With DFT-PBE, we obtain for LaTa4B4C in Pmmn, orthorhombic a volume of 13 A^3/atom. With DFT-r2SCAN, we obtain for Ta4FeNiB4 in P4/mnc, tetragonal a volume of 11 A^3/atom. Calculations on Lu6Ta3N7 in R-3m, rhombohedral (without spin polarization) with DFT-r2SCAN yield a volume of 14 A^3/atom. With DFT-PBE, we obtain for Nb3C7 in Pmmm, orthorhombic a volume of 13 A^3/atom.